Calculated properties

compound	space group	system	method	net spin on the atom (in its Voronoi cell) [electrons]	net s spin on the atom (in its PAW sphere) [electrons]	net p spin on the atom (in its PAW sphere) [electrons]
diamond cubic Si	Fd-3m, #227	pair made of gallium on a lattice site and a monovacancy, charge 0, spin 1/2, about Cs symmetry, nucleus: Si with 4 Si at 2.35 to 2.37 Å, 5.95 Å from the atom with the most spin, mean of 2 alike	HSE06 hybrid DFT	0.023	0.002	0.009